Calculated properties

Within r2SCAN-D4//ωB97X-D3(BJ), gaseous AlMe2(OSiH3) (name: dimethyl(siloxo)aluminium) (remark: not checked against measurements) is found to have a vertical ionization energy of 9.31 eV, a first adiabatic ionization energy of 8.92 eV, an adiabatic electron affinity (AEA) of 0.28 eV and an E(neutral) − E(anion) at the anion's equilibrium geometry of 1.13 eV.
Within PBE0-D3(BJ)//ωB97X-D3(BJ), gaseous SiH3(SiMe3) (name: (trimethylsilyl)silane) is found to have a vertical ionization energy of 9.33 eV and a first adiabatic ionization energy of 8.41 eV.
gaseous WSF3 (name: trifluorosulfidotungsten) was studied in B2GP-PLYP-D3(BJ)//ωB97X-D3(BJ) (remark: not checked against measurements), where its vertical ionization energy equals 8.65 eV, its first adiabatic ionization energy equals 7.83 eV, its vertical first electron affinity equals 1.39 eV, its adiabatic electron affinity (AEA) equals 2.25 eV and its E(neutral) − E(anion) at the anion's equilibrium geometry equals 3.04 eV.
gaseous GeH2Br (name: bromogermyl radical) was studied in ωB97M-V//ωB97X-D3(BJ) (remark: not checked against measurements), where its vertical ionization energy equals 8.78 eV, its first adiabatic ionization energy equals 7.84 eV, its vertical first electron affinity equals 1.61 eV, its adiabatic electron affinity (AEA) equals 2.43 eV and its E(neutral) − E(anion) at the anion's equilibrium geometry equals 3.02 eV.
Within PBE0-D3(BJ)//ωB97X-D3(BJ), gaseous SnCl2(PMe3) (name: dichloro(trimethylphosphine)tin) (remark: not checked against measurements) is found to have a vertical ionization energy of 8.23 eV, a first adiabatic ionization energy of 7.80 eV, an adiabatic electron affinity (AEA) of 0.76 eV and an E(neutral) − E(anion) at the anion's equilibrium geometry of 2.03 eV.
gaseous ZnEt(SH) (name: ethyl(sulfanyl)zinc) was studied in PBE0-D3(BJ)//ωB97X-D3(BJ) (remark: not checked against measurements), where its vertical ionization energy equals 9.21 eV, its first adiabatic ionization energy equals 8.88 eV, its adiabatic electron affinity (AEA) equals 0.11 eV and its E(neutral) − E(anion) at the anion's equilibrium geometry equals 0.97 eV.
Within PBE0-D3(BJ)//ωB97X-D3(BJ), gaseous SnMe3(CF3) (name: trimethyl(trifluoromethyl)tin) (remark: not checked against measurements) is found to have a vertical ionization energy of 9.99 eV and a first adiabatic ionization energy of 8.83 eV.
Within CCSD(T)//ωB97X-D3(BJ), gaseous RuH2F (name: fluorodihydridoruthenium) (remark: not checked against measurements; a species has a lower, rearranged form) is found to have a vertical ionization energy of 9.28 eV, an adiabatic ionization potential with rearrangement of the cation of 8.24 eV, a vertical first electron affinity of 1.42 eV and an adiabatic electron affinity (AEA) of 2.19 eV.
Within r2SCAN-D4//ωB97X-D3(BJ), gaseous SbO2 (name: antimony dioxide) (remark: not checked against measurements) is found to have a vertical ionization energy of 10.26 eV, a vertical first electron affinity of 3.17 eV, an adiabatic electron affinity (AEA) of 3.38 eV and an E(neutral) − E(anion) at the anion's equilibrium geometry of 3.27 eV.
Within PBE0-D3(BJ)//ωB97X-D3(BJ), gaseous CoCl2(PMe3) (name: dichloro(trimethylphosphine)cobalt) (remark: not checked against measurements) is found to have a vertical ionization energy of 8.51 eV, a first adiabatic ionization energy of 8.00 eV, a vertical first electron affinity of 1.36 eV, an adiabatic electron affinity (AEA) of 1.62 eV and an E(neutral) − E(anion) at the anion's equilibrium geometry of 1.95 eV.
gaseous MoO(OH)2 (name: dihydroxooxomolybdenum) was studied in B2GP-PLYP-D3(BJ)//ωB97X-D3(BJ) (remark: not checked against measurements; a ground state's spin is unsure), where its vertical ionization energy equals 8.34 eV, its first adiabatic ionization energy equals 7.76 eV, its vertical first electron affinity equals 0.98 eV and its adiabatic electron affinity (AEA) equals 1.26 eV.
gaseous CdBr (name: cadmium monobromide) was studied in PBE0-D3(BJ)//ωB97X-D3(BJ) (remark: not checked against measurements), where its vertical ionization energy equals 8.51 eV, its first adiabatic ionization energy equals 8.45 eV, its vertical first electron affinity equals 2.02 eV, its adiabatic electron affinity (AEA) equals 2.29 eV and its E(neutral) − E(anion) at the anion's equilibrium geometry equals 2.58 eV.
gaseous ZrH3 (name: zirconium trihydride) was studied in B2GP-PLYP-D3(BJ)//ωB97X-D3(BJ) (remark: not checked against measurements), where its vertical ionization energy equals 7.70 eV, its first adiabatic ionization energy equals 7.44 eV and its vertical first electron affinity equals 0.44 eV.
Within PBE0-D3(BJ)//ωB97X-D3(BJ), gaseous V(SH)2 (name: bis(sulfanyl)vanadium) (remark: not checked against measurements) is found to have a vertical ionization energy of 8.54 eV, a first adiabatic ionization energy of 7.95 eV, a vertical first electron affinity of 1.65 eV, an adiabatic electron affinity (AEA) of 1.71 eV and an E(neutral) − E(anion) at the anion's equilibrium geometry of 1.80 eV.
gaseous i-C3F7I (name: heptafluoro-2-iodopropane) was studied in ωB97M-V//ωB97X-D3(BJ), where its vertical ionization energy equals 10.36 eV and its first adiabatic ionization energy equals 10.19 eV.
gaseous HOCO (name: hydroxyformyl radical) was studied in PBE0-D3(BJ)//ωB97X-D3(BJ) (remark: not checked against measurements), where its vertical ionization energy equals 10.31 eV, its vertical first electron affinity equals 0.78 eV and its E(neutral) − E(anion) at the anion's equilibrium geometry equals 1.93 eV.